DFT results

Ag2BeSiO4 [Pca21] | r2SCAN | depth of the hole polaron level 1.87 eV | hole self-trapping energy 0.77 eV
mercury pyroantimonate (Hg2Sb2O7) [Fd-3m] | PBEsol | ΔHf -1.08 eV/atom
Mo3O8Zn2 [P6_3mc] | r²SCAN+U+rVV10 | net magnetization 0.00 μ_B/atom
CdCu2GeS3Te(001) [Cm] | r2SCAN (remark: may be polar) | surface energy γ 0.80 J/m^2
As3BiTe6 [R3m] | HSE06+D3 | V/N 27.5 Å^3/atom
CaPt3Ag2 [P6/mmm] | r2SCAN | mass per unit volume 12.27 g cm⁻³ | signed distance to the hull of all other phases (positive above) 138 meV/atom | E_coh 4.57 eV/atom | DOS at the Fermi level 0.31 per eV per atom
GdNi2P2 [I4/mmm] | r2SCAN | maximum local magnetic moment 7.03 Bohr magnetons | volume magnetization μ0M 0.00 T | magnitude of the spin polarization at the Fermi level 0.00 % | energy gain of the FM state over the most stable alternative spin configuration -5 meV per magnetic atom
La2Ag3 [Cmcm] | r2SCAN | calculated E_gap 0.00 eV
Y2In [Pnma], no spin | r2SCAN | mass per unit volume 5.63 g cm⁻³ | E_coh 4.03 eV/atom | DOS at the Fermi level 0.984 per eV per atom
Mg3Pt [P63cm] | r2SCAN | modulus of elasticity in shear 28 GPa | Young's modulus 75 GPa
Li5Mn6O12 [P1] | r2SCAN | net magnetization 0.00 μ_B/atom
Cu2SiTe3 [Cc] | r²SCAN+rVV10 | incompressibility 62 GPa
Cu2PS4 [I-42m], (213) surface | r2SCAN | surface energy γ 0.36 J/m^2
BaP2Si [C2/c] | HSE06 | calculated min. direct gap 1.45 eV | bandgap calculated with spin–orbit coupling (SOC) 1.42 eV
Fe2(C2H10N2)(SO4)2F2·2H2O [P-1] | r²SCAN+rVV10 | maximum local magnetic moment 3.38 Bohr magnetons | volume magnetization μ0M 0.00 T | energy gain of the FM state over the most stable alternative spin configuration -32 meV per magnetic atom
AgErPb [P-62m] | r2SCAN | mass per unit volume 11.12 g cm⁻³ | signed distance to the hull of all other phases (positive above) 22 meV/atom | DOS at the Fermi level 0.12 per eV per atom
Cu11Sc12Se36Sr12Tl [Imm2] | r2SCAN | ΔHf -1.65 eV/atom
NbSiY(001) [P4/nmm] | r2SCAN | surface energy γ 0.96 J/m^2
O6Pb3U [Pnma] | r2SCAN | ΔHf -2.12 eV/atom
O5Sc6(10-1) [C2/m] | RPBE (remark: on (10−1), next to Sc) | DFT-RPBE H2 dissociation barrier starting from the gas-phase molecule 0.598 eV | ETS for H2 dissociation in RPBE 0.60 eV | final-state energy EFS for H2 dissociation (adjacent fragments, RPBE) -0.49 eV
GeHfZn2 [P4/mmm] | r2SCAN | mass per unit volume 9.88 g cm⁻³ | signed distance to the hull of all other phases (positive above) 36 meV/atom | E_coh 3.62 eV/atom | DOS at the Fermi level 0.34 per eV per atom
VCuAl2 [P4/mmm] | r2SCAN | mass per unit volume 5.13 g cm⁻³ | signed distance to the hull of all other phases (positive above) -19 meV/atom | E_coh 4.25 eV/atom | DOS at the Fermi level 0.33 per eV per atom
Se2SiSn(100) [Pmc2_1] | r²SCAN+rVV10 | surface energy γ 0.42 J/m^2
O6Sn5(21-1) [P2_1/c] | the study of adsorption in HSE06 (starting from r²SCAN+rVV10's structures) | CO adsorption energy (HSE06) -0.19 eV